Simulation summary

## CaTh2Ge2 (P4/mbm)
r2SCAN results
magnetic moment per atom: 0.00 μ_B/atom

## CsCaDySe₃ (P2₁/c)
r2SCAN results
remark: 4f moments left out
magnetic moment per atom: 0.00 μ_B/atom

## Ra₂BaTe₃ (P3̄m1)
HSE06 results
magnetic moment per atom: 0.00 μ_B/atom

## BiMo6Te6I (R-3)
rev-vdW-DF2 results
magnetic moment per atom: 0.00 μ_B/atom

## P (P2₁/m)
HSE06 results
magnetic moment per atom: 0.00 μ_B/atom

## Cu₂Fe₂Mo₃O₁₂ (Pbcn)
r2SCAN+U results
magnetic moment per atom: 0.00 μ_B/atom

## Ti3Os4Ge (Im-3m)
r2SCAN results
magnetic moment per atom: 0.00 μ_B/atom

## Na₂Ti₄O₉ (P2₁/m)
r2SCAN results
magnetic moment per atom: 0.00 μ_B/atom

## Ba₆SnO₂ (C2/m)
r2SCAN+rVV10 results
remark: the magnetic order is undecided
magnetic moment per atom: 0.19 μ_B/atom

## InVO₂F₄ (P1̄)
r2SCAN+rVV10 results
magnetic moment per atom: 0.00 μ_B/atom

## Ca₄GeI₄ (C2/m)
r2SCAN+rVV10 results
magnetic moment per atom: 0.00 μ_B/atom

## LuNpS2 (R-3m)
r2SCAN results
magnetic moment per atom: 1.14 μ_B/atom

## Cr₂NbO₆ (P4₂/mnm)
r2SCAN results
magnetic moment per atom: 0.56 μ_B/atom

## Ni₁₅MnO₁₆ (Immm)
r2SCAN+U results
magnetic moment per atom: 0.00 μ_B/atom

## ZnAlAsTe (R3m)
HSE06+D3 results
magnetic moment per atom: 0.00 μ_B/atom

## Cu₂CdSnSe₃S (Cm)
r2SCAN results
magnetic moment per atom: 0.00 μ_B/atom

## Co₃GaB (Pm3̄m)
r2SCAN results
magnetic moment per atom: 0.00 μ_B/atom

## La₂₄AcAs₂₃ (I422)
r2SCAN+rVV10 results
magnetic moment per atom: 0.00 μ_B/atom

## Li₇NbO₆ (R3)
r2SCAN results
magnetic moment per atom: 0.00 μ_B/atom

## LaCdPTe (P3m1)
r2SCAN results
magnetic moment per atom: 0.00 μ_B/atom

## Cd₁₅SnTe₁₆ (I4̄3m)
r2SCAN+rVV10 results
magnetic moment per atom: 0.00 μ_B/atom

## Ta3C2 (P-3m1)
r2SCAN results
magnetic moment per atom: 0.00 μ_B/atom

## KAlSi4Te10 (I-4)
r2SCAN results
magnetic moment per atom: 0.00 μ_B/atom

## CoIn₂ (Fddd)
r2SCAN results
remark: the magnetic order is undecided
magnetic moment per atom: 0.00 μ_B/atom